Crystal	Symmetry	System	Theory	Remark	Result
Cd5ZnS3Se3	No. 146	V_Cd⁰ center (site 1 of 3), supercell of 24 atoms	MS1	doubtful: the moment doesn't fit the electron count, so bands are partly filled on this k-mesh	net spin magnetisation per cell 1.583 μ_B; maximum local spin moment 0.287 μ_B
H3CuZnO3Cl	No. 11	H_i⁰ center, supercell of 36 atoms	DFT-r2SCAN	-	net spin magnetisation per cell 3 μ_B; maximum local spin moment 0.672 μ_B
ZnIn2SiO6	R-3	Fe substituting for Si, 1 in 4	DFT-PBEsol	-	net spin magnetisation per cell 2 μ_B; maximum local spin moment 1.716 μ_B
Na3Ca3AlAs4	P63mc	Si substituting for As (4-fold site), 1 in 16	DFT-PBEsol	doubtful: the moment doesn't fit the electron count, so bands are partly filled on this k-mesh	net spin magnetisation per cell 0.889 μ_B; maximum local spin moment 0.198 μ_B
SnGaF5	No. 15	Tl_Sn center, on 1 of 4 sublattice sites	DFT-PBEsol	-	net spin magnetisation per cell 1 μ_B; maximum local spin moment 0.241 μ_B
Ga5Al2As4Sb3	No. 1	Sb_Al⁰ center (next to 3 As and 1 Sb), supercell of 42 atoms	r2SCAN+D3(BJ)	doubtful	net spin magnetisation per cell 0.222 μ_B; maximum local spin moment 0.036 μ_B
Sr2SnO4	Cmce	Sc substituting for Sn, 16.7% Sc	DFT (LDA)	-	net spin magnetisation per cell 1 μ_B; maximum local spin moment 0.194 μ_B
NaBa3BiO6	No. 167	N_O center, on 1 of 24 sublattice sites	r2SCAN+D3(BJ)-ATM	-	net spin magnetisation per cell 1 μ_B; maximum local spin moment 0.778 μ_B
ordered Hf0.25Zr0.75S1.75Se0.25	No. 156	V_S⁰ center (site 1 of 7), supercell of 36 atoms	PBE0-1/3	doubtful	net spin magnetisation per cell 0.500 μ_B; maximum local spin moment 0.097 μ_B
Sr3Sn2O7	No. 63	Ag_Sn center, on 1 of 8 sublattice sites	DFT-r2SCAN	-	net spin magnetisation per cell 1 μ_B; maximum local spin moment 0.349 μ_B
MgMn2Rh3	No. 123	Rh_Mn⁰ center, supercell of 24 atoms	DFT-r2SCAN	doubtful	net spin magnetisation per cell 30.2 μ_B
PbTi3O7	No. 11	In_Ti center (site 3 of 3), on 1 of 12 sublattice sites	DFT-PBEsol	doubtful: the moment doesn't fit the electron count, so bands are partly filled on this k-mesh	net spin magnetisation per cell 0.555 μ_B; maximum local spin moment 0.081 μ_B
ZrV2O7	Pa-3	H substituting for O (next to 1 V), 1 in 28	r2SCAN+D3(BJ)-ATM	-	net spin magnetisation per cell 1 μ_B; maximum local spin moment 0.662 μ_B
MgMn2Cl6	No. 12	V_Mn⁰ center, supercell of 36 atoms	rVV10	not the ground state	net spin magnetisation per cell 33 μ_B; maximum local spin moment 4.461 μ_B
Cu2Ga2S3Te	C2	As substituting for S (site 1 of 2), 1 in 12	vdW-DF2	doubtful	net spin magnetisation per cell 0.217 μ_B; maximum local spin moment 0.065 μ_B
kieserite-type H2MnSeO5	-	Fe_Mn center, on 1 of 4 sublattice sites	r2SCAN+rVV10	not the ground state	net spin magnetisation per cell 19 μ_B; maximum local spin moment 4.362 μ_B
K2Ca2SbBi	No. 99	V_K⁰ center (next to 1 Sb), supercell of 24 atoms	BEEF-vdW	-	net spin magnetisation per cell 0.995 μ_B; maximum local spin moment 0.070 μ_B
MgCdZnSe3	No. 156	Al_Zn center (site 2 of 2), on 1 of 6 sublattice sites	MS0	doubtful: the moment doesn't fit the electron count, so bands are partly filled on this k-mesh	net spin magnetisation per cell 0.552 μ_B; maximum local spin moment 0.045 μ_B
MgBi4O8	No. 2	F_O center (next to 3 Bi), on 1 of 16 sublattice sites	TM	-	net spin magnetisation per cell 1.001 μ_B; maximum local spin moment 0.157 μ_B
NiCu5Al4	No. 156	In_Al center (site 2 of 4), 25% In-doped	mTASK	doubtful	net spin magnetisation per cell 0.685 μ_B; maximum local spin moment 0.731 μ_B
Fr2AgInCl6	No. 225	V_Fr⁰ center, supercell of 40 atoms	DFT-PBEsol	doubtful	net spin magnetisation per cell 1 μ_B
hafnon (hafnium silicate)	-	vanadium substituting for hafnium, 25% V-doped	BLYP	-	net spin magnetisation per cell 1 μ_B; maximum local spin moment 1.037 μ_B
InGa2P3	No. 115	V_In⁰ center, supercell of 24 atoms	r2SCAN+D4	doubtful: the moment doesn't fit the electron count, so bands are partly filled on this k-mesh	net spin magnetisation per cell 1.274 μ_B; maximum local spin moment 0.192 μ_B
ordered Sr0.75Ca0.25FeO3	No. 123	Zn_Fe center, on 1 of 8 sublattice sites	HISS	-	net spin magnetisation per cell 26 μ_B; maximum local spin moment 3.756 μ_B